Calculated properties

According to DFT (PBEsol), the band of the rock of CH3 bonded to C (mixed with the twist of CH2 bonded to C and Zn; the lower in wavenumber of 2 such; 2 modes per cell) at the reacting site after the step O-H* + ZnEt2 → O-ZnEt* + C2H6 on hydroxylated (-111) surface of monoclinic HfO2 with 2.3 terminal OH/nm² and 2.3 bridging OH/nm² (1.3 nm² per periodic cell) (remark: not checked against measurements; the product may have lower forms) has a per-cell infrared absorption intensity for light polarized normal to the surface of 2.4 km/mol.
At the RPBE level, an isolated Pb adatom on Au(111) (remark: the same calculation in r2SCAN+rVV10 missed its lab check on barriers) shows an activation energy for adatom hopping along the easiest direction of 0.073 eV.
At the rev-vdW-DF2 level, 6-atom Ta nanocluster on adsorbate-free beta-Si3N4(0001) (minimum-energy configuration found, non-reacted with the surface) (remark: the same calculation in r2SCAN+rVV10 missed its lab check; an atom lies within the surface; the intact adatom is only metastable; rests on an intact structure that is metastable against reacting with the surface; a cluster reacted with the surface in this method; the surface is metastable, as it has a lower form; the flat form isn't level) shows a per-atom dissociation energy of the supported cluster into isolated adatoms of -0.98 eV.
According to r2SCAN on r2SCAN+rVV10 geometries, a surface O atom (bonded to Si, and to Si of the adsorbate; level with the adsorbate-free surface's top heavy atom) beside the adsorbed product of the step O-SiH2(NHtBu)* + O3 → O-SiH(NHtBu)(OOOH)* (earlier: SiH2(NHtBu)2 binds at O-H and loses NHtBu as tBuNH2) on (101) surface of α-cristobalite SiO2 with a single-silanol density of 4.9 nm⁻² (surface concentration Γ = 0.61 nm⁻²) (remark: the product may have lower forms) has a ground-state partial charge on O from Bader analysis of -1.62 e and a Q_Bader of O (final state, incl. core-hole charge) of -0.90 e.
At the HSE06 hybrid DFT level, monoclinic (P21/c) ZrO2 with Ca on 6.25% of the cation sites and Nb on 12.5% of the cation sites (stress-free, one quasi-random Zr26Nb4Ca2O64 cell) (remark: not checked against measurements) shows a pseudocubic lattice parameter, shortest axis of 5.146 Å, an intermediate pseudocubic lattice constant of 5.197 Å and a largest of the three pseudocubic cell lengths of 5.314 Å.
At the PBEsol ΔSCF on r2SCAN+rVV10 geometries level, an N atom (bonded to 2 C and Hf, and to Zr of the surface; one of 2 alike) of intact adsorbed HfCp(NMe2)3 on hydroxylated monoclinic ZrO2(-111), with 4.5 bridging OH per nm² (coverage 0.75 per nm²) (remark: not checked against measurements; partly dissociated, with a bond stretched by over 18%; at best metastable, as a reacted form is lower; a bond of the surface opens) shows a N 1s CLS referenced to N bonded to 2 C and Hf in free CpHf(NMe2)3, average of 3 like atoms of -0.39 eV.
According to transition-state theory with Eckart tunneling on ωB97M-V//ωB97X-D3(BJ), the gas-phase ligand exchange TaH2F3 + SiH4 → TaH3F2 + SiH3F (remark: not checked against measurements) has a log10 P_rxn (per collision, T = 100 °C, high-pressure limit) of -12.4, a log10 P_rxn (per collision, T = 200 °C, high-pressure limit) of -10.6, a log10 P_rxn (per collision, T = 300 °C, high-pressure limit) of -9.5 and a log10 P_rxn (per collision, T = 400 °C, high-pressure limit) of -8.6.
At the r2SCAN+rVV10 level, an As dangling bond (backed by one Al, one Ga and one In) near the interface of Al2O3 on As-terminated In0.5Ga0.5As(001) (1.1 Å into the In0.5Ga0.5As from interface 1, the upper As-terminated (001) face of In0.5Ga0.5As against Al2O3, total charge 0, reaction: among the atoms of As-H + HF, a step that breaks As-H, Al-O and F-H and forms As-As, O-Al, O-Al, Al-O, Al-O and H-H) (remark: one path at one site in one model; a more direct path may be much lower; an end point may not be fully relaxed; may include a change elsewhere in the stack; not checked against measurements) shows an ETS − EIS of 0.03 eV and an energy of the transition state relative to the final state of 1.53 eV.
According to LAK ΔSCF on r2SCAN geometries, an O atom (bonded to 1 Si at 1.75 Å and 3 Hf at 2.17 to 2.35 Å; bonded to the added Si; 4.1 Å into the monoclinic HfO2(010) from the electrode's outer plane) at Si on Hf's site (3.2 Å into the monoclinic HfO2(010) from the electrode's outer plane) in a stack of monoclinic HfO2(010) between Pt(111) electrodes (remark: atoms' shifts narrowly missed their lab check; one small model of the interface; atoms move off their sites; the oxide's binding energies are probably too high) has an O 1s BE (vs. EF, calibrated to one measured line) of 531.35 eV.
At the harmonic transition-state theory on r2SCAN+rVV10//rev-vdW-DF2 level, the reaction Mo(CH2CHCH2)Cp(CO)2* → Mo(cyclo[CCHCHCHCH])(CH2CHCH2)(CO)2* + H* on Mo(321) precovered with 1.8 (Cp) per nm² (slab cell with a surface area of 1.67 nm²) (remark: the same calculation in rev-vdW-DF2 missed its lab check on clean surfaces' barriers; an adsorbate's ring lies on the surface, and has nearly left its metal; it may split as it lands; may be too fast, as any rise to the separated fragments isn't counted) shows a log₁₀ of the forward rate constant kf (s⁻¹) at 200 °C of 4.3, a log₁₀ of the forward rate constant kf (s⁻¹) at 300 °C of 5.9 and a log₁₀ of the forward rate constant kf (s⁻¹) at 400 °C of 7.0.
At the r2SCAN meta-GGA level, an O atom (bonded to 2 In and 2 Zn; 2.90 Å from the defect) at interstitial H (charge +1; as a hydroxyl; nearest metals In at 2.6 Å, In at 2.6 Å, In at 2.6 Å, In at 2.7 Å and Zn at 2.8 Å) in amorphous ternary oxide containing indium and zinc in a mole ratio of 2 to 1 (remark: not checked against measurements; a learned potential made the glass; includes a lasting rearrangement of the glass; without the cell's charged background, about 0.2 eV higher per unit of positive charge; with the core hole its sign may differ) shows an O 1s BE shift (initial state only) vs. mean O BE of the defect-free film of 0.48 eV and a change in the atom's initial-state O 1s binding energy on introducing the defect of 0.61 eV.
At the rev-vdW-DF2 level, the elementary step HCOOH* → HCO* + OH* over Ru(0001) in the presence of 2.9 preadsorbed PF3 species per nm² (slab cell with a surface area of 1.02 nm²) shows a dTS(C-O), breaking bond of 1.99 Å, a magnitude of the imaginary vibrational wavenumber at the saddle point, slab kept rigid of 267 cm⁻¹, a Q_ads^TS (Bader, net) of -0.69 e and a zero-point energy correction to the forward activation energy of -0.07 eV.
At the r2SCAN on HSE06 geometries level, the C_N-C_N associate in aluminum nitride (AlN) (charge +1, spin 1/2, about Cs symmetry, nucleus: N with 4 Al at 1.88 to 1.90 Å, 3.23 Å from the atom with the most spin, mean of 2 alike) (remark: this charge is never the stable one; in a test radical the isotropic part was over 25% off the all-electron value) shows a ¹⁴N Fermi contact hyperfine constant of 4.63 MHz and a ¹⁴N dipolar HFCC A_dip (A∥ = A_iso + 2A_dip) of 1.24 MHz.
According to rev-vdW-DF2, the reaction NiCp(NO)* → Ni(Cp)* + NO* on Si-terminated NiSi2(111) precovered with 7.8 H per nm² (slab cell with a surface area of 1.15 nm²) (remark: the layer rearranges into a higher form than its reference, and a lower one may exist) has a dTS(Ni-N), breaking bond of 2.30 Å, a magnitude of the imaginary vibrational wavenumber at the saddle point, slab kept rigid of 32 cm⁻¹, a Q_ads^TS (Bader, net) of -1.70 e and a zero-point energy correction to the forward activation energy of -0.03 eV.
At the r2SCAN+rVV10 level, a vacuum-separated HfO2 (111) slab containing 6 cation planes and constructed from the non-centrosymmetric orthorhombic structure (space group Pca2_1) (c polar, 90 Å² 1×2 cell, 2 × (OH⁻ on the P+ surface, H⁺ on the P− surface), 2 Y replacing Hf in the outermost cation layer at P−, 1 oxygen vacancy per cell) (remark: not checked against measurements; sensitive to the arrangement of H; the k-mesh can miss a band edge) shows an ionization energy I at the face with positive polarization charge of 6.51 eV, an ionization potential of the negatively polarized surface of 5.68 eV, a P+ surface electron affinity of 2.09 eV, an electron affinity E_vac − EC on the side with negative bound polarization charge of 1.26 eV and a calculated Eg (counting any surface states) of 4.42 eV.
According to RPBE on rescaled r2SCAN geometries, a self-supporting film (orientation (112), thickness 0.47 nm) of Al3Hf in #139 (Al3Ti-type (D0₂₂), slab of 2 atomic layers) (remark: this method missed its lab check on elements' work functions) has a workfunction ϕ of 4.02 eV.
At the r2SCAN meta-GGA level, an O atom (bonded to 3 In and 1 Zn; 3.92 Å from the defect) at interstitial H (charge -1; as H on metal; nearest metals Zn at 1.7 Å, In at 1.8 Å, In at 2.6 Å, In at 3.3 Å and Ga at 3.7 Å) in amorphous indium gallium zinc oxide with an atomic ratio of In:Ga:Zn = 3:2:1 (remark: such values missed their lab check; a learned potential made the glass; usually not the lowest form at this charge) shows a ¹⁷O quadrupolar coupling constant C_Q of 3.01 MHz and an asymmetry parameter η of the electric field gradient tensor of 0.33.
At the r2SCAN meta-GGA level, Gd-doped polar orthorhombic Hf0.75Zr0.25O2 (Pca2₁) with Gd on 12.5% of cation sites and charge-compensating vacancies on 3.12% of O sites (σ = 0, Hf21Zr7Gd4O62 SQS (one configuration), monodomain, direction 1 = longest axis, direction 3 = +P defined from the fluorite structure) (remark: not checked against measurements) shows a d33 of -0.9 pm/V, a d31 of 0.1 pm/V, a d32 of -2.6 pm/V, a d15 of 1.9 pm/V, a d24 of 8.5 pm/V and an effective d33,f of a film clamped by its substrate, along c of -1.77 pm/V.
At the harmonic transition-state theory on r2SCAN+rVV10//rev-vdW-DF2 level, the surface step Ni(CH2CHCH2)2* + H* → Ni(CH2CHCH2)* + CH3CHCH2* on the Ni/Si-terminated NiSi(111) surface at a preadsorbed H coverage of 2.6 nm⁻² (slab cell with a surface area of 1.16 nm²) (remark: the same calculation in rev-vdW-DF2 missed its lab check on clean surfaces' barriers; the layer rearranges into a higher form than its reference, and a lower one may exist; may be too fast, as any rise to the separated fragments isn't counted) shows a log10 k_fwd (s⁻¹ per site, unit coverages) at 200 °C of 6.7, a log10 k_fwd (s⁻¹ per site, unit coverages) at 300 °C of 7.9 and a log10 k_fwd (s⁻¹ per site, unit coverages) at 400 °C of 8.8.
At the harmonic transition-state theory on rev-vdW-DF2 level, the reaction Br2* → 2 Br* on Al-terminated γ-TiAl(110) (remark: this method missed its lab check on barriers; no saddle, as the path falls straight to the products; a reactant or product has no intact minimum) shows a log10 of the backward rate constant in site⁻¹ s⁻¹ at 300 °C and unit coverages of -6.9.
According to HISS, an O vacancy near the amorphous SiO2/β-Ga2O3(-201) interface (3.7 Å into the β-Ga2O3 from interface 1, at a site bonded to 3 Ga, Fermi level at the VBM of β-Ga2O3, against O2 molecules) (remark: one site in one model; a nearby site is lower; a lower state of another sort isn't counted; not converged with the cell's size; not checked against measurements) has an E^f (q = +2) of -1.92 eV.
According to r2SCAN+rVV10, the reaction Si-H + H2S → Si-SH + H2 of one molecule with one Si-H bond in a-Si:H with 10 at.% H (H12Si108 model) (at one 1.5 Å bond picked for a low product, with the attacked Si bonded to 1 H and 3 Si, and the leaving H to 1 Si, in the product) (remark: a learned potential made the glass) has a distance between the attacked Si and the S of the molecule of 2.16 Å.
At the HSE06 hybrid DFT level, Zr on Al's site next to Zr on Al's site in alpha-Al2O3 in R-3c (charge -1, spin 1/2, about Ci symmetry, nucleus: Al with 6 O at 1.85 to 2.00 Å, 2.91 Å from the atom with the most spin, mean of 2 alike) shows an aluminum-27 nuclear quadrupole coupling eQV_zz/h of 2.66 MHz, a ηQ of 0.25, a spin-up minus spin-down electron count in the atom's Voronoi cell of 0.003 electrons, a s-projected spin magnetization within the atom's PAW sphere of 0.001 electrons and a Nd↑ − Nd↓ in the atom's PAW sphere of 0.001 electrons.
According to r2SCAN ΔSCF on r2SCAN+rVV10 geometries, a surface O atom (bonded to 3 La, and to Al of the adsorbate; 0.7 Å below the adsorbate-free surface's top heavy atom) beside the adsorbed product of the step O-H* + AlEt3 → O-AlEt2* + C2H6 on hydroxylated hexagonal La2O3(0001) with a surface OH concentration of 10.0 × 10¹⁴ cm⁻² (surface concentration Γ = 0.83 nm⁻²) (remark: its lab check passed, but had no case like this; one of several forms of this termination; the surface is metastable, as it has a lower form; the substrate's O line converged slowly; the product may have lower forms) has an initial-state contribution to the substrate-referenced oxygen 1s binding-energy shift of 0.12 eV.